- amorphous InGaZnO_x (In/Ga/Zn molar ratio 3/1/1), O atom (bonded to 2 In and 1 Zn at 1.82 to 2.07 Å), quenched structure 6, no defects: HSE06 on r2SCAN geometries (remark: such values missed their lab check; a learned potential made the glass) ¹⁷O C_Q 4.44 MHz
- pristine W(110), Ti atom (in I3Ti; bonded to 3 I, and to 4 W of the surface) of reacted TiI4 (split into I3Ti (on W) and I (on W)), at a coverage of 0.88/nm²: r2SCAN ΔSCF on r2SCAN+rVV10 geometries (remark: not checked against measurements; other products may be lower; less sure for a transition metal in a compound) core-level Ti 2p3/2 binding-energy shift (relative to Ti bonded to 4 I in gaseous titanium tetraiodide, after adding the adsorbate-free surface's work function) -4.14 eV, initial-state part of the Ti 2p3/2 shift (relative to Ti bonded to 4 I in gaseous titanium tetraiodide, after adding the adsorbate-free surface's work function) -1.41 eV, final-state (screening) part of the Ti 2p3/2 shift (relative to Ti bonded to 4 I in gaseous titanium tetraiodide, after adding the adsorbate-free surface's work function) -2.73 eV
- the aqueous cleavage of the Si-N bond of Si(SiH3)3-NHSiH3 (a cluster model of silicon-rich nitride) by water (helped by H3PO4), 3 further explicit waters, etchant at 1 mol/L, direct path with no adduct: ωB97M-V/SMD//B3LYP-D4 (remark: this method missed its lab check; ωB97M-V's Si-N barriers are far below those from measured etch rates) gas-phase electronic contribution to ΔG‡ at 25 °C -58.1 kJ/mol, continuum solvation term of the activation Gibbs energy ΔG‡ at 25 °C 35.7 kJ/mol, zero-point component ΔE_ZPE of the Gibbs activation energy at 25 °C 3.4 kJ/mol, finite-temperature enthalpy correction to the Gibbs free energy barrier (without ZPVE) at 25 °C -0.8 kJ/mol, −TΔS contribution to ΔG‡ at 25 °C 59.3 kJ/mol
- heavily doped AlAs (F-43m) with 1.56% substitution of Al by Be ([Be] = 3.4×10²⁰ cm⁻³), neutral dopants on a regular lattice, r2SCAN cell of the dopant-free crystal, SOC off: LAK on r2SCAN geometries (remark: not checked against measurements) free-hole-to-acceptor ratio p/NA 1
- SiTi (space group Pnma, No. 62), exactly stoichiometric: PBEsol + transition-state theory with r2SCAN vibrations (remark: the same calculation in r2SCAN missed its lab check on diffusion in compounds; leaves out a mechanism that could be faster; a lower path may exist) base-10 logarithm of the net-transport diffusion coefficient of titanium along [001], as distinct from its tracer value, in cm²/s at 100 °C -78.7, base-10 logarithm of the net-transport diffusion coefficient of titanium along [001], as distinct from its tracer value, in cm²/s at 300 °C -50.9, base-10 logarithm of the net-transport diffusion coefficient of titanium along [001], as distinct from its tracer value, in cm²/s at 400 °C -43.2
- ordered Hf0.5Zr0.5O2 (space group Pc, No. 7), fluorine substituting for oxygen complexed with gallium substituting for hafnium, polar orthorhombic phase, Hf and Zr in alternate (001) planes, charge +1, spin 1/2, on the O site with 2 Hf and 1 Zr at a mean 2.11 Å, about C1 symmetry, nucleus: Zr with 7 O at 2.02 to 2.37 Å, 2.37 Å from the atom with the most spin: DD-PBE0 on HSE06 geometries (remark: a lower, rearranged state exists; the isotropic part lacks core polarization) ⁹¹Zr anisotropic hyperfine coupling constant b (A∥ = a + 2b) 0.31 MHz
- reactant complex of the gas-phase abstraction TaH3Cp2 + Cl → TaH2Cp2 + HCl, spin multiplicity 2: ωB97X-D3(BJ) ΔS(298 K, 1 bar) relative to separated reactants -103.8 J/(mol K), r(C–Cl) for the extra bond linking the two reactants 2.54 Å, Mayer bond order of the additional C–Cl bond between the two reactants 0.25, total Hirshfeld charge of the reactant 1 fragment 0.15 e, sum of atomic spin populations over the first reactant 0.27
- near-interface Ge2O≡Ge• center with added Cl in Al2O3/Ge(001), bottom interface Ge(001)/Al2O3, no. 2, 0.2 Å on the Ge side: DFT-HSE06 (remark: one site in one model; shallow levels aren't counted; a lower structure may be missing) q for all EF within the Ge band gap 0.00 e
- Si0.5Ge0.5(100)-(2×1), with one H on each dimer atom, etch step Cl2(g) → Cl (on a further Si) + Cl (on the site's neighbour Si), with the surface's Si-Si parted, and Si-H formed (the first reaction of Cl2 near the Si-Si back bond of (*GeH)(*Si)2SiH), near the site: one Si that starts bonded to Si at 2.35, Ge at 2.38, Ge at 2.40 and Ge at 2.41 Å, 1.22 nm² cell: rev-vdW-DF2//r2SCAN+rVV10 (remark: r2SCAN+rVV10 missed its lab check on barriers; another bond may react more easily; one random arrangement of the alloy; the path was followed in a higher electronic state) activation energy Ea with respect to the adsorbed reactant state -0.01 eV, energy of the transition state with respect to the infinitely separated reactants -0.37 eV, activation energy of the reverse reaction 1.44 eV, overall Ea (max. rise from any state to a later state) 0.00 eV
- amorphous InGaZnO4 surface carrying 6.9 × 10¹⁴ OH/cm², band of the O-H stretch of hydrogen-bonded OH bonded to Sn (one mode per cell) at the reacting site after the step O-SnMe3* + H2O → O-SnMe2(OH)* + CH4 (earlier: SnMe4 binds at O-H and loses Me as CH4), supercell cross-section 1.2 nm²: r2SCAN+rVV10 (remark: such values missed their lab check in r2SCAN+rVV10; one small patch, and a learned potential made the glass; the product may have lower forms; rough for a hydrogen-bonded group) Morse-estimated fundamental ν01 3176 cm⁻¹
- amorphous InGaZnO_x (In/Ga/Zn molar ratio 3/2/1), In atom (bonded to 6 O at 2.16 to 2.29 Å), quenched structure 3, no defects: DFT-r2SCAN (remark: such values missed their lab check, which had only other elements; a learned potential made the glass) C_Q (e²qQ/h) of ¹¹⁵In -162 MHz, asymmetry parameter η of the electric field gradient tensor 0.29
- otherwise uncovered (110) surface of AlSb, reaction H* + H* → H2(g) (recombinative desorption) at two top atoms that face each other across a trough (Al-H and Sb-H), periodic surface cell, 1.61 nm²: ωB97M-V//r2SCAN+rVV10 (remark: not checked against measurements) net reaction energy to the desorbed, separated products -0.23 eV, ΔE_rxn (adsorbed products, before desorption) -0.36 eV, desorption energy of the gas-phase product 0.14 eV
- lone Bi ad-atom on Ru(0001): transition-state theory on PBEsol with r2SCAN+rVV10's prefactor (remark: the same calculation in r2SCAN+rVV10 missed its lab check on barriers) jump rate per path along the easiest diffusion direction at 25 °C 1.6e+10 s⁻¹, jump rate per path along the easiest diffusion direction at 100 °C 3.8e+10 s⁻¹
- SiH2Cl2* dissociating to SiH2Cl* and Cl* on δ-Ni2Si(100) (b < a < c), Ni-terminated and precovered with 22.9 Ni/nm², cell cross-section 1.05 nm^2: rev-vdW-DF2 (remark: not checked against measurements; an adsorbed state may be short-lived; it may split as it lands) energy change of the surface reaction, each species adsorbed on its own -2.18 eV
- monolayer SiGeTe2 in the SnS structure, Si and Te on top, Ge and Te at the bottom, paraelectric reference structure, own optimized lattice constants: DFT-r2SCAN (remark: not checked against measurements; the gap closes away from the polar form, so it's sensitive to the k-mesh; the gap closes, so it's sensitive to the k-mesh) energy relative to the polar phase 105.44 meV per 4-atom cell
- α-Al2O3 (space group R-3c), Hf on Al's site next to Hf on Al's site, charge -1, spin 1/2, about Ci symmetry, nucleus: Al with 6 O at 1.74 to 2.05 Å, 3.34 Å from the atom with the most spin, mean of 2 alike: DFT-HSE06 ²⁷Al nuclear quadrupole coupling constant (NQCC) -10.1 MHz, ηQ 0.26, net spin within the atom's Voronoi cell 0.003 electrons, s-projected spin magnetization within the atom's PAW sphere 0.002 electrons, integrated p spin density inside the atomic PAW sphere 0.002 electrons, d-orbital spin population in the atom's PAW sphere 0.001 electrons